First-principles data

Task: estimate the r²SCAN+D3(BJ)+SOC result for CuGeAsS (R3m).
Answer: average DOS within approximately ±0.4 eV of the Fermi level 0.084 states/eV per atom